Computed values

1. Bi2ZnSr6 (P-62m, #189), (10-10) surface plane, slab thickness = 7.6 Å: HSE12 (remark: doubtful: it includes the strain energy of another functional's geometry) surface formation energy 0.39 J m⁻²
2. TaHf4Se10 (P-1, #2), titanium-on-hafnium substitution (Ti_Hf) (site 1 of 2), 1/8 substitution: PET-MAD-S 1.6 (machine-learned potential) (remark: doubtful: it includes the strain energy of another functional's geometry) substitution energy 0.76 eV
3. tetragonal PtS, vanadium-on-platinum substitution, 1/16 substitution: RS-DDH (remark: doubtful) M_tot per cell 3 μB
4. GaCrMgS4 (Imma, #74), neutral gallium-on-chromium antisite (Ga_Cr), periodic cell with 28 atoms: TASK M_tot per cell 9 μB, maximum atom-resolved spin moment 3.027 μB
5. TiNb2Mo6 (P-1): r²SCAN enthalpy of formation -0.10 eV per atom
6. Rb2AuCl (R-3m), (10-10) surface, 8.1 Å film: r²SCAN conduction band minimum below the vacuum level 1.99 eV
7. L12 GaFe3: PBEsol DOS near E_F (about ±0.4 eV) 0.686 states/eV per atom, electron spin polarization in an energy window around E_F -12.81 %, maximum atom-resolved spin moment 2.340 μB [lab value: GaFe3 (Fm-3m): ordered moment 1.5 μB (for Fe, 298 K, site A)]
8. AlCu2Ag (Pm, #6): r²SCAN DOS near E_F (about ±0.4 eV) 0.267 states/eV per atom
9. LaBa8 (I4/mmm, #139), (100) surface plane, slab thickness = 12.6 Å: r2SCAN+SOC DOS near E_F (about ±0.2 eV) 2.021 states/eV per atom
10. AlMn4C2As (P-6m2, #187), (11-20) surface plane, slab thickness = 5.8 Å: r²SCAN DOS near E_F (about ±0.2 eV) 0.448 states/eV per atom, electron spin polarization in an energy window around E_F -15.50 %, maximum atom-resolved spin moment 3.030 μB
11. GaSnCsF6 (P1, #1), neutral native fluorine interstitial (F_i), supercell size: 27 atoms, reference: pure elements: HSE06 (remark: doubtful: it includes the strain energy of another functional's geometry) defect formation enthalpy ΔH_f -1.78 eV
12. PdRh2Ru (R-3m, #166), (11-20) surface plane, slab thickness = 8.0 Å: r2SCAN+SOC E_vac − E_F 4.48 eV